Simulation summary

compound & symmetry & functional & energy of formation [eV/atom] \\
\hline
Cd2ZnPSCl & Cc & DFT-r2SCAN & -0.69 \\
Ti4Ge7MoF32 & Pm & r²SCAN+U+rVV10 & -2.81 \\